Computed values

formula	space group	system	functional	remark	result
La2Cl5At	#6	neutral vacancy on the chlorine sublattice (V_Cl) (site 5 of 5), 32-atom cell, chemical potentials of the pure elements	DFT-PBEsol	-	ΔEf 3.93 eV
Rh2PtIn (100)	#139	4.0 Å slab	HISS	-	calculated band gap 0.00 eV
SrMgAgSn2 (100)	#119	13.8 Å slab	DFT-PBEsol	-	calculated band gap 0.00 eV
Fe3CoPd2Ni6	#6	-	DFT-r2SCAN	-	density of electronic states g(E) within roughly 0.4 eV on either side of the Fermi level 0.564 states/eV per atom; spin polarization near the Fermi level -50.23 %; maximum site-projected spin moment 3.285 μ_B
Pt2GeSi	Pmc21	neutral Ge vacancy (site 1 of 2), 32-atom cell, from the pure elements	DFT-PBEsol	-	ΔEf 1.18 eV
ordered Hg0.2Zn0.8Te (100)	#119	8.7 Å slab	DFT-r2SCAN	-	calculated Eg^dir 1.605 eV
BaSi2	P6/mmm	(10-11) surface, 17.3 Å film	r2SCAN+SOC	-	workfunction 3.07 eV
NiFe	-	(110) film, film thickness ~9 Å, {100}-oriented with respect to the parent cubic axes, Cu in place of the outermost Fe	DFT-PBEsol	-	workfunction 4.80 eV
In6N3PAs2	#157	-	r2SCAN+D4	-	E_form -0.02 eV atom⁻¹
LaCu2Au	#63	-	optB86b-vdW	doubtful: it includes the strain energy of another functional's geometry	E_form -0.33 eV atom⁻¹
La4AuBr5 (010)	#12	4.1 Å slab	DFT-PBEsol	-	workfunction 2.94 eV
AuAg2Sn	#123	magnesium substituting for silver (Mg_Ag), 1 out of 16	DFT-PBEsol	doubtful	substitutional energy -0.85 eV
Co3NiCu4	#38	-	DFT-r2SCAN	-	unit-cell parameter a 2.493 Å; b-axis length 7.069 Å; c 10.12 Å
MgZn3O4	Pmc21	N substituting for O (site 1 of 4), 12.5% N	DFT-PBEsol	doubtful: the moment doesn't fit the electron count, so bands are partly filled on this k-mesh	net spin magnetic moment per cell 0.750 μ_B; maximum site-projected spin moment 0.384 μ_B
HfSn3S7Te	P3m1	In substituting for Hf, 1 in 4	optB86b-vdW	-	density of electronic states g(E) within roughly 0.4 eV on either side of the Fermi level 0.234 states/eV per atom
RuRh	-	(10-11) film, approximately 9 Å in thickness, {20-21}-oriented with respect to the parent hexagonal axes	DFT-PBEsol	-	density of electronic states g(E) within roughly 0.2 eV on either side of the Fermi level 1.380 states/eV per atom
scandium(III) sulfide (Sc2S3)	#70	(010) face, 10.3 Å slab	PET-MAD-S 1.6 (machine-learned potential)	-	surface energy per unit area 0.56 J m⁻²
LaYRhCu (110)	#216	4.9 Å slab	DFT-HSE06	doubtful	density of electronic states g(E) within roughly 0.2 eV on either side of the Fermi level 0.645 states/eV per atom
BaCoO2 (10-10)	#152	6.6 Å slab	PBEsol+DMFT	-	largest paramagnetic-state d-shell local moment at long times 2.842 μ_B; instantaneous d-shell moment (maximum over sites) 2.873 μ_B
Ti5Cr2C2N5	#160	-	DFT-HSE06	-	maximum site-projected spin moment 2.446 μ_B
Li3AlGa2O6 (010)	#8	13.8 Å slab	DFT-r2SCAN	-	CBM depth below vacuum 3.91 eV
GdBiO3	Cm	-	GAM	doubtful: it includes the strain energy of another functional's geometry	E_form -2.04 eV atom⁻¹
YHfIr2	P4/mmm	Na substituting for Hf, 1 in 8	GAM	-	substitutional energy 3.05 eV
In3Sb2 (10-10)	#164	17.0 Å slab	DFT-r2SCAN	-	mean nearest-neighbour distance 2.948 Å; film thickness t from the outermost nuclear positions 15.49 Å; min. internuclear distance 2.814 Å